Compound; Space group; Case; Functional; Remark; Electron effective mass [mₑ]
C10H8I2N2Pt; C2/c; at 1 GPa; LDA; doubtful; 2.30